PBE gives NiSi4Ti3 [Pmm2] (at 8 GPa) a volume of 13.5 Å3/atom.